Simulation summary

* orthorhombic Ba₅GaSi₂ in Fmmm, No. 69, La replacing Ba (13-fold site), 1 in 20: HSE06 near-Fermi-level density of states (DOS, window half-width ≈ 0.4 eV) 0.631 states/eV per atom
* monoclinic MgZr₃Pt₂PdAl₂ in Cm, No. 8, neutral Al-on-Pt antisite defect, 27-atom cell: TM near-Fermi-level density of states (DOS, window half-width ≈ 0.4 eV) 0.521 states/eV per atom
* rhombohedral ordered CrTa₀.₅Nb₀.₅C₂ in R3̄m, No. 166: r2SCAN near-Fermi-level density of states (DOS, window half-width ≈ 0.4 eV) 0.358 states/eV per atom, spin polarisation in the vicinity of the Fermi level 27.66 %, largest atomic spin magnetic moment 2.298 μ_B
* trigonal Pd₂In₃ in P3̄m1, No. 164: HISS near-Fermi-level density of states (DOS, window half-width ≈ 0.4 eV) 0.211 states/eV per atom
* tetragonal LaAg₃Al in I4mm, No. 107, Sn replacing Al, 1 in 5: PBEsol near-Fermi-level density of states (DOS, window half-width ≈ 0.4 eV) 0.647 states/eV per atom
* tetragonal Sr₂Rh₄CuSb₃ in P4̄m2, No. 115, neutral Rh vacancy (site 3 of 3), 30-atom cell: r²SCAN+SOC near-Fermi-level density of states (DOS, window half-width ≈ 0.4 eV) 0.603 states/eV per atom
* rhombohedral LaRh₆Se₈ in R3̄, No. 148, neutral Se vacancy (3-fold site), 30-atom cell: r²SCAN-L near-Fermi-level density of states (DOS, window half-width ≈ 0.4 eV) 0.536 states/eV per atom
* 6R-CaSi2 in R-3m, neutral Si vacancy (site 1 of 2), 24-atom cell: r2SCAN (remark: doubtful) near-Fermi-level density of states (DOS, window half-width ≈ 0.4 eV) 0.194 states/eV per atom
* rhombohedral Y₈SiAs₄S₃ in R3̄m, No. 166: PBEsol near-Fermi-level density of states (DOS, window half-width ≈ 0.4 eV) 0.243 states/eV per atom
* MgAgCuIn in F-43m, Au substituting for In, 1 in 8: PBEsol near-Fermi-level density of states (DOS, window half-width ≈ 0.4 eV) 0.227 states/eV per atom
* Mg2Pt9Ga in P4/mmm, neutral Pt vacancy (site 1 of 4), 24-atom cell: OFR2 near-Fermi-level density of states (DOS, window half-width ≈ 0.4 eV) 0.753 states/eV per atom
* monoclinic V₂Ru₃Ir₃ in Pm, No. 6, neutral Ir vacancy (site 2 of 3), 32-atom cell: r2SCAN near-Fermi-level density of states (DOS, window half-width ≈ 0.4 eV) 0.923 states/eV per atom
* monoclinic Ge₂SiC in Pm, No. 6: v2-sregTM near-Fermi-level density of states (DOS, window half-width ≈ 0.4 eV) 0.079 states/eV per atom
* trigonal LiBa₃Ru₂O₉ in P3̄m1, No. 164: r²SCAN+rVV10 near-Fermi-level density of states (DOS, window half-width ≈ 0.4 eV) 0.613 states/eV per atom
* monoclinic Ni₄AuAgIn₆ in P2/m, No. 10: HISS near-Fermi-level density of states (DOS, window half-width ≈ 0.4 eV) 0.329 states/eV per atom
* tetragonal BaZnIn₃ in I4mm, No. 107: r²SCAN+SOC near-Fermi-level density of states (DOS, window half-width ≈ 0.4 eV) 0.340 states/eV per atom
* PdW15 in Cmmm, middle pair: r²SCAN+SOC near-Fermi-level density of states (DOS, window half-width ≈ 0.4 eV) 0.508 states/eV per atom
* tetragonal Cu₂PSe₄ in I4̄2m, No. 121, I replacing Se, 1 in 20: HSE06 near-Fermi-level density of states (DOS, window half-width ≈ 0.4 eV) 0.537 states/eV per atom
* monoclinic Mo₁₀Si₅P in C2, No. 5, neutral Mo-on-Si antisite defect (next to 10 Mo), 32-atom cell: HSE06 near-Fermi-level density of states (DOS, window half-width ≈ 0.4 eV) 0.508 states/eV per atom
* Nb5Au in P-1: PBEsol near-Fermi-level density of states (DOS, window half-width ≈ 0.4 eV) 0.924 states/eV per atom, VRH shear modulus G 54.54 GPa, Hill Young's modulus E_H 149.4 GPa, ν_VRH 0.370, aggregate compressional wave velocity V_P 5.020 km/s, isotropic aggregate V_S 2.281 km/s
* tetragonal HfZr₄C₂N₃ in I4mm, No. 107, Ti replacing Zr (site 3 of 4), 1 in 20: PBEsol near-Fermi-level density of states (DOS, window half-width ≈ 0.4 eV) 0.267 states/eV per atom
* anti-NiAs-type rhodium monoboride, neutral Rh-on-B antisite defect, 32-atom cell: r2SCAN near-Fermi-level density of states (DOS, window half-width ≈ 0.4 eV) 0.309 states/eV per atom
* tetragonal Sc₂VRh₅B₂ in P4/mbm, No. 127: r2SCAN near-Fermi-level density of states (DOS, window half-width ≈ 0.4 eV) 0.391 states/eV per atom, spin polarisation in the vicinity of the Fermi level 38.92 %, largest atomic spin magnetic moment 1.330 μ_B
* orthorhombic Zr₃GaN in Cmcm, No. 63, C replacing N, 1 in 6: r2SCAN near-Fermi-level density of states (DOS, window half-width ≈ 0.4 eV) 0.557 states/eV per atom